monoclinic FeB4O7 (No. 11), (100)-oriented surface, outermost layer BO, subsurface 3 O, from the bulk band edges; r2SCAN+U; electron affinity 2.4 eV